First-principles data

thermal ALD of CoSi2 on Si-terminated CoSi2(111) from Co(iPr-dad)2, then Si2Cl6, then H2, doses: 10 Pa for 2 s then 100 Pa for 10 s then 100 Pa for 10 s, with 5 s purges, iPr-dad: 1,4-diisopropyl-1,4-diazabutadiene by a mean-field microkinetic model on rev-vdW-DF2 (worse than guessing on published processes) (remark: this model missed its lab check; growth from the precursor alone may be false; the model has no sink for the precursor's carbon, so any that stays limits growth; some by-products' volatility is assumed; no growth of CoSi2, with solid C favoured; that may be false, as this functional puts deposition too far uphill) -> net per-cycle Co growth at 100 °C 0.00 atoms/nm², net per-cycle Si growth at 100 °C 0.00 atoms/nm²